First-principles data

GGA-PBEsol predicts that a neutral O vacancy (site 4 of 8) in HfZr2GeO8 (Pm) (24-atom cell, from the pure elements) has an E_form of 3.55 eV. GGA-PBEsol gives ordered Mg1.5Zn0.5GeO4 (P-3m1) a cell volume per atom of 11.0 Å³ per atom. HSE predicts that SnGe2Se3(11-20) (P3m1) (d_slab = 6.0 Å) has a calculated direct gap Eg,dir of 1.073 eV. GGA-PBE gives the (11-20) surface of CoPdNi (P3m1) (3.9 Å film) a density of electronic states g(E) within roughly 0.2 eV on either side of the Fermi level of 1.454 states/eV per atom, a spin polarization near the Fermi level of -74.40 % and a maximum local spin moment of 2.041 μB.